1. orthorhombic ZnCaSrAsP (space group Cmc2_1, #36): DFT-r2SCAN max. thickness-shear k² 15.8 %, thin-film piezo coefficient e31f (max.) 1.28 C m⁻², (e31,f²/ε)_max 9.6 GPa
2. Ba2Ca2BiAsO (space group I4mm): r2SCAN+rVV10 and r2SCAN max. thickness-shear k² 1.2 %, thin-film piezo coefficient e31f (max.) 0.36 C m⁻², (e31,f²/ε)_max 0.71 GPa
3. rhombohedral ZnCdTeSe (space group R3m, #160): r2SCAN+rVV10 and r2SCAN max. thickness-shear k² 0.2 %, thin-film piezo coefficient e31f (max.) 0.09 C m⁻², (e31,f²/ε)_max 0.07 GPa
4. triclinic In3CuSe5 (space group P1, #1): r2SCAN+rVV10 and r2SCAN max. thickness-shear k² 2.2 %, thin-film piezo coefficient e31f (max.) 0.28 C m⁻², (e31,f²/ε)_max 0.74 GPa
5. tetragonal MnZnTe2 (space group P-4m2, #115): r2SCAN+rVV10 and PBEsol+U max. thickness-shear k² 0.1 %, thin-film piezo coefficient e31f (max.) 0.08 C m⁻², (e31,f²/ε)_max 0.06 GPa
6. orthorhombic CdSr2As2 (space group Cmc2_1, #36): r2SCAN+rVV10 and r2SCAN max. thickness-shear k² 8.7 %, thin-film piezo coefficient e31f (max.) 0.80 C m⁻², (e31,f²/ε)_max 4.5 GPa
7. BaSrCu2Se2F2 (space group P4mm): DFT-r2SCAN max. thickness-shear k² 0.2 %, thin-film piezo coefficient e31f (max.) 0.15 C m⁻², (e31,f²/ε)_max 0.21 GPa
8. tetragonal ScNiTeO6 (space group P4_2nm, #102): r2SCAN+U and HSE06 max. thickness-shear k² 6.9 %, thin-film piezo coefficient e31f (max.) 1.00 C m⁻², (e31,f²/ε)_max 8.4 GPa
9. K2Sn2O3 (space group I213): DFT-r2SCAN max. thickness-shear k² 0.1 %, thin-film piezo coefficient e31f (max.) 0.04 C m⁻², (e31,f²/ε)_max 0.02 GPa
10. monoclinic ZnCu2SiTeSe3 (space group Cm, #8): DFT-r2SCAN max. thickness-shear k² 0.1 %, thin-film piezo coefficient e31f (max.) 0.07 C m⁻², (e31,f²/ε)_max 0 GPa
11. Cu2MgSnS4 (space group I-42m): DFT-r2SCAN max. thickness-shear k² 2.4 %, thin-film piezo coefficient e31f (max.) 0.28 C m⁻², (e31,f²/ε)_max 0.9 GPa
12. sulvanite-type NbCu3Te4: r2SCAN+rVV10 and r2SCAN max. thickness-shear k² 0.4 %, thin-film piezo coefficient e31f (max.) 0.10 C m⁻², (e31,f²/ε)_max 0.1 GPa
13. hexagonal RbGe3TaO9 (space group P-6c2, #188): DFT-r2SCAN max. thickness-shear k² 0.0 %, thin-film piezo coefficient e31f (max.) 0.02 C m⁻², (e31,f²/ε)_max 0.01 GPa
14. tetragonal InMn2AgSe4 (space group I-42m, #121): r2SCAN+rVV10 and HSE06 max. thickness-shear k² 2.3 %, thin-film piezo coefficient e31f (max.) 0.21 C m⁻², (e31,f²/ε)_max 0.57 GPa
15. orthorhombic AlLiSe2 (space group Pna2_1, #33): DFT-r2SCAN max. thickness-shear k² 1.7 %, thin-film piezo coefficient e31f (max.) 0.21 C m⁻², (e31,f²/ε)_max 0.72 GPa
16. YInGeS4 (space group P21): r2SCAN+rVV10 and r2SCAN max. thickness-shear k² 1.5 %, thin-film piezo coefficient e31f (max.) 0.35 C m⁻², (e31,f²/ε)_max 0.75 GPa
17. triclinic Cr2YSr3O8 (space group P1, #1): r2SCAN+U and HSE06 max. thickness-shear k² 1.3 %, thin-film piezo coefficient e31f (max.) 0.46 C m⁻², (e31,f²/ε)_max 1.3 GPa
18. hexagonal AlMnLa3S7 (space group P6_3, #173): r2SCAN and HSE06 max. thickness-shear k² 17.1 %, thin-film piezo coefficient e31f (max.) 1.37 C m⁻², (e31,f²/ε)_max 7.5 GPa
19. hexagonal CuNd3SiS7 (space group P6_3, #173): DFT-r2SCAN max. thickness-shear k² 4.8 %, thin-film piezo coefficient e31f (max.) 0.72 C m⁻², (e31,f²/ε)_max 3.7 GPa
20. gamma-TeO2: DFT-r2SCAN max. thickness-shear k² 1.5 %, thin-film piezo coefficient e31f (max.) 0.53 C m⁻², (e31,f²/ε)_max 2.5 GPa
21. tetragonal FeCuLuBaO5 (space group P4mm, #99): r2SCAN+U and HSE06 max. thickness-shear k² 15.4 %, thin-film piezo coefficient e31f (max.) 1.44 C m⁻², (e31,f²/ε)_max 9.7 GPa
22. orthorhombic CaGeS2 (space group Pmc2_1, #26): DFT-r2SCAN max. thickness-shear k² 8.1 %, thin-film piezo coefficient e31f (max.) 0.98 C m⁻²
23. hexagonal WSe2 (space group P6_3mc, #186): r2SCAN+rVV10 and r2SCAN max. thickness-shear k² 0.0 %, thin-film piezo coefficient e31f (max.) 0.01 C m⁻², (e31,f²/ε)_max 0 GPa
24. monoclinic Mo2TiSr3O9 (space group C2, #5): r2SCAN+U and PBEsol+U max. thickness-shear k² 0.7 %, thin-film piezo coefficient e31f (max.) 0.26 C m⁻², (e31,f²/ε)_max 0.19 GPa
25. tetragonal HgCu2I4 (space group P-42m, #111): r2SCAN+rVV10 and r2SCAN max. thickness-shear k² 8.4 %, thin-film piezo coefficient e31f (max.) 0.31 C m⁻², (e31,f²/ε)_max 1.1 GPa
26. tetragonal AlGaMgS4 (space group I-4, #82): DFT-r2SCAN max. thickness-shear k² 2.4 %, thin-film piezo coefficient e31f (max.) 0.28 C m⁻², (e31,f²/ε)_max 1.2 GPa
27. tetragonal AlGaZnSe4 (space group I-4, #82): DFT-r2SCAN max. thickness-shear k² 0.2 %, thin-film piezo coefficient e31f (max.) 0.10 C m⁻², (e31,f²/ε)_max 0.12 GPa
28. orthorhombic Au2O3 (space group Fdd2, #43): DFT-r2SCAN max. thickness-shear k² 2.3 %, thin-film piezo coefficient e31f (max.) 0.34 C m⁻², (e31,f²/ε)_max 2.1 GPa
29. cubic Al8SbAs7 (space group F-43m, #216): DFT-r2SCAN max. thickness-shear k² 0.1 %, thin-film piezo coefficient e31f (max.) 0.09 C m⁻², (e31,f²/ε)_max 0.1 GPa
30. cubic CdMg3Te4 (space group P-43m, #215): r2SCAN+rVV10 and r2SCAN max. thickness-shear k² 1.4 %, thin-film piezo coefficient e31f (max.) 0.14 C m⁻², (e31,f²/ε)_max 0.3 GPa
31. cubic Be4Na10Si4O17 (space group P-43m, #215): DFT-r2SCAN max. thickness-shear k² 2.9 %, thin-film piezo coefficient e31f (max.) 0.33 C m⁻², (e31,f²/ε)_max 1.6 GPa
32. trigonal GaInMnF6 (space group P312, #149): r2SCAN+U and HSE06 max. thickness-shear k² 9.0 %, thin-film piezo coefficient e31f (max.) 0.54 C m⁻², (e31,f²/ε)_max 3.3 GPa